Calculated properties

* trirutile-type magnesium tantalate, +1.6% uniaxial strain along [110]: MACE-MPA-0+D3(BJ) (machine-learned potential) lowest zone-center optical phonon frequency (negative if imaginary) 11.96 cm⁻¹